* a-Zn0.3Sn0.28In0.24Ga0.18O1.49: r2SCAN+rVV10 (remark: a learned potential made the glass; this method failed its lab check; its conductivities tend to be low) 600 K thermal conductivity by the Allen-Feldman (AF) method 0.933 W m⁻¹ K⁻¹
* a-Si0.43La0.24Nb0.19Al0.14O1.9: r2SCAN+rVV10 (remark: a learned potential made the glass; this method failed its lab check; its conductivities tend to be low) 600 K thermal conductivity by the Allen-Feldman (AF) method 0.810 W m⁻¹ K⁻¹
* a-Ta0.61Bi0.39O2.11: r2SCAN+rVV10 (remark: a learned potential made the glass; this method failed its lab check; its conductivities tend to be low) 600 K thermal conductivity by the Allen-Feldman (AF) method 0.710 W m⁻¹ K⁻¹
* a-Al0.85Hf0.15Ox: r2SCAN+rVV10 (remark: a learned potential made the glass; this method failed its lab check; its conductivities tend to be low) 100 K thermal conductivity by the Allen-Feldman (AF) method 0.465 W m⁻¹ K⁻¹, 150 K thermal conductivity by the Allen-Feldman (AF) method 0.748 W m⁻¹ K⁻¹, 200 K thermal conductivity by the Allen-Feldman (AF) method 0.972 W m⁻¹ K⁻¹, 250 K thermal conductivity by the Allen-Feldman (AF) method 1.14 W m⁻¹ K⁻¹, 400 K thermal conductivity by the Allen-Feldman (AF) method 1.42 W m⁻¹ K⁻¹, 500 K thermal conductivity by the Allen-Feldman (AF) method 1.52 W m⁻¹ K⁻¹
* a-Al0.79P0.21Ox: r2SCAN+rVV10 (remark: a learned potential made the glass; this method failed its lab check; its conductivities tend to be low) 100 K thermal conductivity by the Allen-Feldman (AF) method 0.474 W m⁻¹ K⁻¹, 150 K thermal conductivity by the Allen-Feldman (AF) method 0.714 W m⁻¹ K⁻¹, 200 K thermal conductivity by the Allen-Feldman (AF) method 0.895 W m⁻¹ K⁻¹, 250 K thermal conductivity by the Allen-Feldman (AF) method 1.03 W m⁻¹ K⁻¹, 400 K thermal conductivity by the Allen-Feldman (AF) method 1.25 W m⁻¹ K⁻¹, 500 K thermal conductivity by the Allen-Feldman (AF) method 1.33 W m⁻¹ K⁻¹
* amorphous Ge36S64: r2SCAN+rVV10 (remark: a learned potential made the glass; this method failed its lab check; its conductivities tend to be low) 100 K thermal conductivity by the Allen-Feldman (AF) method 0.184 W m⁻¹ K⁻¹, 150 K thermal conductivity by the Allen-Feldman (AF) method 0.210 W m⁻¹ K⁻¹, 200 K thermal conductivity by the Allen-Feldman (AF) method 0.224 W m⁻¹ K⁻¹, 250 K thermal conductivity by the Allen-Feldman (AF) method 0.233 W m⁻¹ K⁻¹, 400 K thermal conductivity by the Allen-Feldman (AF) method 0.244 W m⁻¹ K⁻¹, 500 K thermal conductivity by the Allen-Feldman (AF) method 0.247 W m⁻¹ K⁻¹
* amorphous silicon magnesium oxynitride (Si0.56Mg0.44O1.115N0.296): r2SCAN+rVV10 (remark: a learned potential made the glass; this method failed its lab check; its conductivities tend to be low) 600 K thermal conductivity by the Allen-Feldman (AF) method 1.37 W m⁻¹ K⁻¹
* a-Hf0.56Ta0.44O2.22: r2SCAN+rVV10 (remark: a learned potential made the glass; this method failed its lab check; its conductivities tend to be low) 600 K thermal conductivity by the Allen-Feldman (AF) method 0.858 W m⁻¹ K⁻¹